Calculated properties

When Nb2Mo4CuPt [Pmmm] is calculated with PET-OMat-S (machine-learned potential), the V/N is 15.9 Å3/atom.
We ran PBEsol on Sc7Ti [P-6m2] and found that its isotropic aggregate V_P is 5.755 km/s, its polycrystalline transverse sound velocity is 3.286 km/s and its elastic-constant Debye temperature T_D is 384.8 K.
When Ba2H2Br3Cl [Pm] is calculated with DD-r2SCANH, the theoretical bandgap energy is 7.37 eV.
We ran PET-OMAD-S (machine-learned potential) on AuIn2Pd2Sb [R-3m] and found that its elastic stiffness coefficient c44 is 21.91 GPa, its ν (Hill average) is 0.395, its isotropic aggregate V_P is 3.560 km/s, its polycrystalline transverse sound velocity is 1.483 km/s and its elastic-constant Debye temperature T_D is 184.1 K.
When ZrTiAg [P4/mmm] is calculated with SevenNet-l3i5 (machine-learned potential), the lowest Γ-point phonon frequency excluding acoustic modes (imaginary reported as negative) is 66.78 1/cm.
When hcp Ru [P63/mmc] (+1.5% uniaxial strain along [0001]) is calculated with r²SCAN, the lowest Γ-point phonon frequency excluding acoustic modes (imaginary reported as negative) is 190.4 1/cm.
When NbSiC2 [R3m] is calculated with PET-MAD-S 1.6 (machine-learned potential), the E_f is -0.02 eV/atom.
When Sr6Al4As5P3 [P1] is calculated with MACE-MPA-0 (machine-learned potential), the compression modulus is 49 GPa.